Calculated properties

Within PBEsol ΔSCF on r2SCAN+rVV10 geometries, a surface Ru atom (bonded to 9 Ru, and to N of the adsorbate; 0.1 Å above the adsorbate-free surface's top heavy atom) beside intact adsorbed BuNH2 on clean Ru(0001) (coverage 0.99 per nm²) (remark: its lab check passed, but had no case like this) is found to have a Ru 3d5/2 binding energy (referenced to the Fermi level, calibrated to one measured line) of 279.86 eV and a binding energy offset of the ruthenium 3d5/2 photoemission peak from the substrate's own peak of -0.14 eV.